Simulation summary

reaction Rh(acac)(cod)(g) + 41/6 Zn(C2H5)2(g) → Rh(s) + 41/6 Zn(g) + CH2CO(g) + 56/3 C2H4(g) + CO(g) + 16/3 H2(g), acac: acetylacetonate, cod: 1,5-cyclooctadiene / ωB97M(2) with measured sublimation enthalpies (remark: the same calculation in ωB97M-V missed its lab check) / reaction enthalpy at 298 K: 18.74 eV
the reaction RuCl2(CO)3(g) + O3(g) → Ru(s) + 3 CO2(g) + Cl2(g) / ωB97M-V with measured sublimation enthalpies (remark: this method missed its lab check) / reaction enthalpy at 298 K: -8.03 eV
reaction MoH2(EtCp)2(g) + 4 H2(g) → Mo(s) + 7 C2H4(g) / ωB97M-V with measured sublimation enthalpies (remark: this method missed its lab check) / reaction enthalpy at 298 K: 1.86 eV
reaction of gaseous Ni(PF3)4 with 2 SiH4(g) to give solid NiSi2, 4 PF3(g) and 4 H2(g) / ωB97M(2) with measured sublimation enthalpies and rev-vdW-DF2's formation energy of the solid (remark: the same calculation in ωB97M-V missed its lab check) / reaction enthalpy at 298 K: 2.32 eV
the reaction AlH3(N(CH3)3)(g) + IrF6(g) → Ir(s) + AlF3(g) + N(CH3)3(g) + 3 HF(g) / CCSD(T) with measured sublimation enthalpies / reaction enthalpy at 298 K: -11.71 eV
the reaction TiBr4(g) + 4 SiH2I2(g) → TiSi2(s) + 2 SiI2(g) + 4 HBr(g) + 4 HI(g) / CCSD(T) with measured sublimation enthalpies and rev-vdW-DF2's formation energy of the solid / reaction enthalpy at 298 K: 7.56 eV
reaction Ti(CH3)Cl3(g) + 5/2 [AlCl3]2(g) + 15/2 H2(g) → Al3Ti(s) + Al(CH3)Cl2(g) + AlCl(g) + 15 HCl(g) / CCSD(T) with measured sublimation enthalpies and rev-vdW-DF2's formation energy of the solid / reaction enthalpy at 298 K: 18.69 eV
the reaction MoOCl4(g) + 2 SiCl4(g) + 7 H2(g) → MoSi2(s) + 12 HCl(g) + H2O(g) / ωB97M-V with measured sublimation enthalpies and rev-vdW-DF2's formation energy of the solid (remark: this method missed its lab check) / reaction enthalpy at 298 K: 3.42 eV
reaction Ta((CH3)3CN)(N(CH3)2)3(g) + 3 Al(CH3)3(g) → Al3Ta(s) + CH3C(CH2)CH3(g) + 3 CH3NCH2(g) + 4 C2H4(g) + HCN(g) + 7 H2(g) / CCSD(T) with measured sublimation enthalpies and rev-vdW-DF2's formation energy of the solid / reaction enthalpy at 298 K: 9.08 eV